Calculated properties

With r2SCAN, we obtain for YScZrO₅ (P2₁/c, #14) a density of 5.13 g/cm³, an energy above competing phases of 63 meV/atom and a cohesive energy of 7.28 eV/atom.
With r2SCAN, we obtain for CuBeSCl (R3m, #160) a density of 3.55 g/cm³, an energy above competing phases of 107 meV/atom and a cohesive energy of 3.89 eV/atom.
Calculations on YIn3N4 (Pbam) with r2SCAN yield a volume of 14.3 Å³ per atom.
With r2SCAN, we obtain for ordered Sc₀.₂Ga₀.₈N (Pmn2₁, #31) a volume of 11.5 Å³ per atom.